DFT results

formula, system, functional, result
"protonolysis intermediate (TaBr₅ + N₂H₄ → Ta(NH₂NH)Br₄ + HBr, gas phase)", "spin multiplicity 1, reacting bonds limited to the existing H-N and the new Ta-N", ωB97X-D3(BJ), H-Br distance (bond that the reaction forms) 2.13 Å; H-Br Mayer bond order (bond that the reaction forms) 0.28
pre-reaction complex of the gas-phase protolysis TiBr₄ + N₂H₄ → Ti(NH₂NH)Br₃ + HBr, singlet state, ωB97X-D3(BJ), H-Br distance (bond that the reaction forms) 2.76 Å; H-Br Mayer bond order (bond that the reaction forms) 0.02
transition state for the gas-phase protolysis reaction BBr₃ + N₂H₄ → BBr₂NHNH₂ + HBr, on the singlet potential energy surface, ωB97X-D3(BJ), H-Br distance (forming bond) 1.84 Å; H-Br Mayer bond order (forming bond) 0.43
transition state for the gas-phase protolysis reaction NbBr₅ + HI → NbBr₄I + HBr, on the singlet potential energy surface, ωB97X-D3(BJ), H-Br distance (forming bond) 1.74 Å; H-Br Mayer bond order (forming bond) 0.38